scalar-relativistic PBE0 predicts that a two-atom system of uncharged Se and Pd in free space (lowest-energy spin-unrestricted solution found) (remark: the basis may hold a barely bound electron too tightly; unlike r2SCAN's) has an excess of α over β electrons at an interatomic distance of 0.35 Å of 2. r2SCAN gives Mo on Zr's site in monoclinic ZrO2 (P21/c) (charge +2, atom: O with 1 Mo at 1.83 Å and 2 Zr at 2.25 to 2.31 Å, 1.8 Å from the defect) a ground-state Bader charge of O of -1.09 e and a defect-induced change in the Bader charge on oxygen of 0.21 e. harmonic transition-state theory on rev-vdW-DF2 predicts that the loss of one H atom from adsorbed CH3NH to the Ru(10-11) surface, leaving CH2NH* and H* (remark: this method missed its lab check on barriers) has a log10(kf/s⁻¹) at 200 °C of 8.5, a log10(kf/s⁻¹) at 300 °C of 9.2, a log10(kf/s⁻¹) at 400 °C of 9.8 and a base-10 logarithm of the per-site reverse rate constant in s⁻¹ at 300 °C and unit coverages of 3.6. RPBE + dilute-defect thermodynamics gives a Ni-site vacancy in Al3Ni (Pnma, No. 62) (remark: the same calculation in r2SCAN missed its lab check on diffusion in compounds) an E_f^eff (300 °C, stoichiometric) of 0.97 eV, an effective formation energy at 300 °C with 0.2 at.% excess Al of 0.00 eV and an effective formation energy at 300 °C with 0.2 at.% excess Ni of 1.70 eV.